{"formula": "Y2MnIr3Ge4", "sg": "P-4m2", "xc": "DFT (r2SCAN)", "abs(m_spin) on Mn (SOC) [Bohr magnetons]": 3.59}